| crystal | system | method | remark | result |
|---|---|---|---|---|
| interstitial Zr impurity in hydrogenated silicon carbonitride dielectric (amorphous SiCN:H, [H] = 39 at.%) | charge state q = 0, arithmetic mean over cells | r2SCAN | the glass is a bond-switching model | Bader charge of Zr (at the start of migration) 2.19 e; net spin moment (at the start of migration) 0.0 μB; distance from Zr to its nearest atom (at the start of migration) 1.93 Å; strain energy of the glass (at the start of migration) 9.22 eV |
| dissociation of adsorbed Rh(C2H4)2 into adsorbed Rh(C2H4) and C2H4 on mixed Al/Rh-terminated RhAl(110) precovered with 11.9 aluminum atoms per nm² | slab cell with a surface area of 1.01 nm² | harmonic transition-state theory on optB88-vdW//rev-vdW-DF2 | the same calculation in rev-vdW-DF2 missed its lab check on clean surfaces' barriers | log10 of the forward rate constant in s⁻¹ (200 °C) 7.1; log10 of the forward rate constant in s⁻¹ (300 °C) 7.9; log10 of the forward rate constant in s⁻¹ (400 °C) 8.4; log10 of the backward rate constant in s⁻¹ (300 °C, per site at unit coverages) 1.1 |
| RhO/Rh(100) | - | rev-vdW-DF2 | - | net Bader charge on the adsorbate -0.50 e; work function change on adsorption (one adsorbate per 1.16 nm²) -0.16 eV; highest harmonic wavenumber of the adsorbate 490 cm-1 |
| the reaction SiH3Cl* → SiH3* + Cl* on Si-terminated Mo3Si(110) precovered with 8.9 Cl per nm² | 1.35 nm² cell | harmonic transition-state theory on RPBE//rev-vdW-DF2 | the saddle has no imaginary mode on a rigid slab; the layer rearranges into a higher form than its reference, and a lower one may exist; DFT didn't follow the whole path | log10 of the forward rate constant in s⁻¹ (200 °C) -33.8; log10 of the forward rate constant in s⁻¹ (300 °C) -26.2; log10 of the forward rate constant in s⁻¹ (400 °C) -20.8; log10 of the reaction probability per collision from the gas (300 °C, if the layer doesn't block it) -42.0 |
| otherwise H-covered Si(111) | band of the Si-Si stretch of SiH3 bonded to Si (mixed with the motion of the slab's own bonds; 2 modes per cell) at the reacting site after the step Si2H6(g) → SiH3* + SiH3* (at two neighbouring top atoms (bare Si and bare Si)), 1.2 nm² cell | rev-vdW-DF2 | the product may have lower forms | mean length of the stretching bonds 2.357 Å |
| amorphous HfO2 surface with 6.7 OH groups per nm² | band of the symmetric Mo-O stretch of O bonded to Hf and Mo (mixed with the bend of OH bonded to two Hf; 2 modes per cell) at the reacting site after the step O-H* + MoO2Cl2 → O-MoO2Cl* + HCl, 1.2 nm² per periodic cell | PBEsol | not checked against measurements; one small patch, and a learned potential made the glass; the product may have lower forms; rough, from few k-points | infrared intensity (per cell, summed over both in-plane directions) 380 km/mol |
| adsorbed Ta monomer on Pt(111) stretched biaxially by 3% | - | r2SCAN+rVV10 | not checked against measurements; the slab's magnetism may be an artefact | hopping diffusion barrier in the easiest direction 0.439 eV |
| In-Zn-O in the amorphous phase (In:Zn at. ratio 1:2) | Zn atom (bonded to 4 O; 2.61 Å from the defect) at interstitial H (charge +1; as a hydroxyl; nearest metals Zn at 2.3 Å, Zn at 2.4 Å, Zn at 2.6 Å, Zn at 2.6 Å and Zn at 2.6 Å) | LAK on r2SCAN geometries | such values missed their lab check; a learned potential made the glass | quadrupole coupling C_Q of ⁶⁷Zn 25.9 MHz |